First-principles data

With r2SCAN, we obtain for Ti incorporated on the Hf sublattice neighboring the O vacancy in monoclinic hafnium oxide (space group P2_1/c) (charge +2, on the O site with 3 Hf at 2.04 to 2.14 Å, atom: Hf with 6 O at 2.03 to 2.20 Å, 2.3 Å from the defect) a ground-state q_Bader(Hf) of 2.62 e and a defect-induced change in the Bader charge on hafnium of -0.03 e.

With r²SCAN on r²SCAN+rVV10 geometries, we obtain for a Hf atom (in Cl3Hf; bonded to 3 Cl, and to 2 O of the surface) of the adsorbed product of the step O-H* + HfCl4 → O-HfCl3* + HCl on α-cristobalite SiO2(101) with 4.9 single silanols per nm² (coverage 0.61 per nm²) (remark: the product may have lower forms) a ground-state partial charge on Hf from Bader analysis of 2.47 e, a final-state partial charge on Hf from Bader analysis, including the charge of the core hole of 2.52 e and a Bader electrons gained by the adsorbate upon core-hole creation (overestimates the charge transfer) of 0.30.

Calculations on a Hf atom (bonded to 6 O at 1.96 to 2.54 Å; 2.6 Å from the defect's centre; 5.5 Å into the amorphous HfO2 from the electrode's outer plane) at an O vacancy (4.2 Å into the amorphous HfO2 from the electrode's outer plane) in a stack of TiN(001)–amorphous HfO2–TiN(001) junction with O added at an areal density of 5.2 nm⁻² with r2SCAN (remark: one small model of the interface; the stack has a lower, rebuilt form; includes a wider rearrangement of the stack; atoms move off their sites; the defect has rebonded away from its first site) yield a Bader partial charge q of hafnium (ground state) of 2.71 e and an electron gain on the core-hole atom in bands within about 1 eV of the Fermi level of 0.31.